According to r2SCAN, Ba3Sn (space group P63/m) has a calculated band gap of 0.00 eV.
At the HSE06 level, Ag<sub>2</sub>GeF<sub>7</sub> (space group C2/c) shows a calculated least direct gap of 1.45 eV.